Within HSE06, K2NbO3(OH) (space group P1) is found to have a calculated min. direct gap of 4.68 eV.
RbAlTiO4 (space group C2, monoclinic) was studied in r2SCAN, where its calculated min. direct gap equals 4.97 eV.